First-principles data

Mo self-diffusion along the coincidence interface of Mo(110) with N-terminated TiN(111), coincidence-site match of 14:13 surface cells, θ = 0.8°, TiN strain 0.2%, -2.7%
functional: r2SCAN
remark: this method missed its lab check; an idealized interface; may depend on the cell's width
E_vf of Mo: 1.34 eV
formation energy of the Mo self-interstitial atom (SIA): 3.19 eV